Calculated properties

Formula  System  Theory  Remark  XPS chemical shift ΔEb of the Ga 2p level relative to its mean in the defect-free film [eV]
melt-quenched amorphous InGaZnO₄ (quench rate 3 K/ps)  Ga atom (with a share of the trapped electrons; neighbours O at 1.89, 1.89 and 1.99 Å; nearest metal Zn at 2.50 Å; 1.43 Å from the defect) at an O vacancy holding one H (charge -1; as H on metal; the missing O was bonded to 2 Ga and 1 Zn; nearest metals Zn at 1.4 Å, Ga at 1.4 Å, Ga at 2.0 Å, Zn at 3.4 Å and Zn at 3.7 Å)  LAK ΔSCF on r2SCAN geometries  not checked against measurements; a learned potential made the glass; it may ionize in a larger cell; metals trap two of the electrons, and in HSE06 such forms are almost never as stable as charge +1; without the cell's charged background, about 0.2 eV higher per unit of positive charge  -0.83